Simulation summary

* Nb<sub>2</sub>Co<sub>3</sub>Ga(11-20) surface (P6<sub>3</sub>/mmc): r²SCAN work function Φ 4.2 eV
* Pb4Zr3TiO12 (Pm), (100) surface: r²SCAN (remark: may be polar) surface formation energy 1.1 J/m^2
* KScTe<sub>2</sub> (R-3m): r²SCAN theoretical density 4.32 g/cm^3, decomposition energy ΔE<sub>d</sub> (compound minus competing phases) -70 meV atom⁻¹, cohesion energy 3.84 eV/atom
* Na<sub>2</sub>TlBi (Fm-3m): r²SCAN+rVV10 volume per atom 27 A^3/atom